{"formula": "Ni3Ta4", "sg": "No. 191", "xc": "EAM (force field)", "average volume per atom [Å3/atom]": 15}